First-principles data

Crystal; Space group; System; Theory; Remark; Result
the reactant complex of the gas-phase protolysis TaBr5 + CH3CH2OH → Ta(CH3CH2O)Br4 + HBr; -; singlet; PBE0-D3(BJ)//ωB97X-D3(BJ); not checked against measurements; relative enthalpy at 298 K (vs. separated reactants) -83.0 kJ mol⁻¹
amorphous oxide of In and Zn in the atomic ratio 1:3; -; O atom (bonded to 3 In at 2.03 to 2.10 Å), non-defective cell, melt-quench realization 7; r2SCAN with semicore states; "such values missed their lab check; a learned potential made the glass"; ¹⁷O quadrupole coupling constant (C_Q) 3.86 MHz
gaseous MgCp(NCO); -; name: (cyclopentadienyl)(isocyanato)magnesium; G0W0@ωB97X-D3(BJ)//ωB97X-D3(BJ); not checked against measurements; "ionization energy of occupied level 2, counted from the highest, degenerate levels grouped 10.3 eV; ionization energy of occupied level 3, counted from the highest, degenerate levels grouped 13.6 eV; ionization energy of occupied level 4, counted from the highest, degenerate levels grouped 14.1 eV; ionization energy of occupied level 5, counted from the highest, degenerate levels grouped 14.3 eV; ionization energy of occupied level 6, counted from the highest, degenerate levels grouped 14.8 eV; ionization energy of occupied level 7, counted from the highest, degenerate levels grouped 15.3 eV"
Al3Ni2; P-3m1; Sc diffusion by exchange with a vacancy, starting from Sc_Ni + V_Ni, lowest-energy pair with Sc moved to the Al site; RPBE on r2SCAN geometries; "not checked against measurements; an upper bound; activation energies built on it missed their lab check"; "Em in the (001) plane 2.24 eV; upper limit on the migration energy for diffusion in all three dimensions 2.36 eV; highest saddle-point energy for solute jumps, relative to the most stable solute–vacancy pair 1.46 eV"
(0001) face of hexagonal-phase La2O3 after hydroxylation, with OH at an areal density of 10.0 nm⁻²; -; F atom (bonded to Mo, and to 2 La of the surface) of intact adsorbed MoF6, surface coverage 0.83 nm⁻²; PBEsol ΔSCF on r2SCAN+rVV10 geometries; "its lab check passed, but had no case like this; one of several forms of this termination; the surface is metastable, as it has a lower form; a bond of the surface opens; a little less sure, as it converged slowly"; BE(F 1s) relative to E_vac of the surface prior to adsorption (single-line experimental calibration) 688.12 eV
Si(110):F (1 F per top Si); -; "etch step (*Si)(*SiF)SiF2 + F2(g) → (*Si)SiF3 + *SiF2 (F2 breaking the Si-Si chain bond; once the site has reacted with 1 F2), simulation cell of 1.25 nm²"; HSE06-D3(BJ)//r2SCAN+rVV10 with a ωB97M-V cluster correction; not checked against measurements; energy change on adsorption of the intact reactant (negative if bound) -0.11 eV
HfSiO4; I4_1/amd; F-B pair (FO–BSi), charge 0, atom: F with 2 Hf at 2.08 to 2.21 Å, 1 B at 2.25 Å and 2 O at 2.39 to 2.45 Å, part of the defect; PBEsol ΔSCF on r2SCAN geometries; such values missed their lab check, which had only other elements; F 1s core-level binding energy shift relative to substitutional F on the O site in charge state +1 -2.89 eV
adsorbate-free Ge(100) with buckled Ge-Ge dimers in a p(2×2) arrangement; -; adsorbed atomic O, surface coverage 0.78 nm⁻²; r2SCAN on r2SCAN+rVV10 geometries; a bond of the surface opens; change in vacuum level on adsorption (after minus before) 0.06 eV
MoTe2 (2H polytype, P63/mmc) containing 5.4×10²⁰ V atoms per cm³ on 4.17% of its Mo lattice sites; -; layered bulk crystal, periodically repeated neutral dopants, lattice parameters fixed at the undoped r2SCAN+rVV10 values; r2SCAN+rVV10; "not checked against measurements; rough, as the carriers share unlike valleys"; "average relative change in lattice parameter for an unconstrained cell -0.101 %; relative change in lattice parameter c on relaxing the cell -0.612 %; eigenstrain perpendicular to the c axis 0.155 %; ratio of linear lattice strain to dopant concentration, ε/N -1.86 Å^3; calculated bandgap shift caused solely by the dopants' lattice strain -0.036 eV"
gaseous Hf(OMe)4(NMe3); -; name: tetramethoxo(trimethylamine)hafnium; PBE0-D3(BJ)//ωB97X-D3(BJ); not checked against measurements; "vertical ionization potential 8.61 eV; AIE (cation is a loosely bound fragment complex) 7.51 eV"
gaseous AsH(SiH3); -; name: hydrido(silyl)arsenic; binary-encounter-Bethe (BEB) theory on G0W0 levels//ωB97X-D3(BJ); not checked against measurements; "70 eV total electron ionisation (EI) cross-section 9.41 Å²; 100 eV total electron ionisation (EI) cross-section 8.58 Å²; 200 eV total electron ionisation (EI) cross-section 6.19 Å²; 500 eV total electron ionisation (EI) cross-section 3.37 Å²; 1000 eV total electron ionisation (EI) cross-section 1.98 Å²"
added sulfur atom in amorphous TaN; -; 1 cell, minimum-energy site, neighbor distances d(Ta) = 2.37, 2.43, 2.46, 2.67 Å, excl. ZPE; PBEsol on rescaled r2SCAN geometries; "not checked against measurements; the glass itself settled at a site, which makes this unsure; a most stable site has a host atom moved to another place, and a lower one may have been missed; a learned potential made the glass"; incorporation energy per atom at the most stable site (triplet S2 gas reference) -2.47 eV
amorphous-phase Y2O3; -; reaction Y-O + HCl → Y-Cl + H-O of one molecule with one Y-O bond, site: 2.23 Å Y–O bond (typical), attacked Y CN 6 (O), leaving O with 4 Y neighbours at 104°, 110° and 115° to the bond, empty glass before the molecule comes; r2SCAN+rVV10; a learned potential made the glass; "net Bader charge of the yttrium atom under attack 2.18 e; QTAIM charge of the leaving O atom -1.43 e"
monoclinic P21/c HfO2 co-doped with Mg (3.12%) and Mo (3.12%) on the cation sublattice; -; zero external stress, random alloy modelled by one Hf30MgMoO64 SQS; DFT-HSE06; -; "average low-frequency dielectric constant at constant strain 17.8; lowest principal static κ at fixed strain 14.6; intermediate principal value of the clamped static dielectric tensor 18.4; ε_max^S (static, largest principal value) 20.3"
clean (111) surface of iridium; -; "surface Ir atom (bonded to 9 Ir, and to N of the adsorbate; 0.1 Å above the adsorbate-free surface's top heavy atom; one of 2 alike) beside the adsorbed product of the step NH2* → NH* + H* (earlier: NH2 is adsorbed alone), surface coverage 0.98 nm⁻²"; RPBE ΔSCF on r2SCAN+rVV10 geometries; the product may have lower forms; "BE(Ir 4f7/2) relative to the Fermi edge with single-line experimental calibration 60.62 eV; Ir 4f7/2 chemical shift referenced to the substrate's own Ir 4f7/2 line -0.19 eV"
parallel GaSe bilayer along the AbbA BccB → AbbA CaaC sliding path; -; biaxially strained by +2%, stacking written from the bottom layer up, anion sites capitalized; rev-vdW-DF2; "not checked against measurements; sensitive to the choice of valence shells"; "shear domain wall energy γDW from the Frenkel-Kontorova model 0.665 eV/nm; EDW (tensile wall, FK model) 1.042 eV/nm; Frenkel–Kontorova soliton width for a tensile wall 6.20 nm"
Al3Pt2; P-3m1; O at a vacancy of Pt near Pt on Al's site, replacing one 1a Al atom; DFT-r2SCAN; -; "relaxation volume in a 180-site supercell -0.4 Å^3; shortest defect–Al distance 1.78 angstrom; Q_Bader(O), defect atom -1.80 e"
the gas-phase insertion SiH(CH3)3 + SiCl2 → CH3SiH(CH3)SiCl2CH3; -; -; PBE0-D3(BJ)//ωB97X-D3(BJ); the same calculation in ωB97M-V missed its lab check on activation energies; enthalpy of the singlet transition state relative to the separated reactants at 298 K 78.4 kJ mol⁻¹
reaction TiCpCl3* → TiCpCl2* + Cl* on Si-terminated C54-TiSi2(111) precovered with 8.8 Si per nm²; -; in-plane cell area 1.36 nm²; harmonic transition-state theory on RPBE//rev-vdW-DF2; may be too fast, as any rise to the separated fragments isn't counted; log₁₀ of the surface reaction probability per collision from the gas phase at 300 °C -14.8
the reactant complex of the gas-phase ligand exchange Hf(N(CH3)2)4 + SiCl4 → Hf(N(CH3)2)3Cl + SiCl3N(CH3)2; -; singlet; ωB97X-D3(BJ); -; "r(Si–N) for the bond made in the reaction 1.88 angstrom; bond order (Mayer) of the Si–N bond formed on going from reactants to products 0.88"
reaction Al(EtCp)Cl2* → AlCl2* + (EtCp)* on Al/Ru-terminated RuAl(110); -; -; RPBE//rev-vdW-DF2; an adsorbate's ring lies on the surface, and has nearly left its metal; forward activation barrier from the adsorbed reactant 0.27 eV
MoSi2; I4/mmm; Cr diffusion by exchange with a vacancy, substitutional on the Mo site, paired with a Mo vacancy, chemical potentials limited by the elemental phases or spontaneous vacancy formation, competing compounds neglected; optB86b-vdW on r2SCAN geometries; "the same calculation in r2SCAN missed its lab check; may not be converged with the cell's size; an upper bound; diffusion in real samples may be far faster"; "Mo-rich activation energy for diffusion via equilibrium vacancies 9.52 eV; Si-rich activation energy for diffusion via equilibrium vacancies 8.15 eV"
the reaction RhCl3* + Si* → RhCl2* + SiCl* on Rh(111) precovered with 9.9 Si per nm²; -; 1.01 nm² cell; RPBE//rev-vdW-DF2; "a bond is so stretched that an adsorbate may be little more than its pieces; it may split as it lands"; activation energy Ea (reference: reactants adsorbed separately) 0.48 eV
amorphous InGaZnO4 (cooled at 3 K/ps); -; "O atom (of a hydroxyl; neighbours Ga at 1.95 Å (which has 4 O), Zn at 2.05 Å (4 O), Zn at 2.11 Å (4 O); H at 1.021 Å; 1.02 Å from the defect) at an O vacancy holding two H (charge +2; as one H on metal and a hydroxyl; the missing O was bonded to 2 In and 2 Zn; nearest metals In at 2.1 Å, In at 2.1 Å, Zn at 2.2 Å, Zn at 2.5 Å and Ga at 3.4 Å)"; HSE06 ΔSCF on r2SCAN geometries; "a learned potential made the glass; without the cell's charged background, about 0.2 eV higher per unit of positive charge"; ΔBE(O 1s) relative to the O mean in the defect-free film 1.43 eV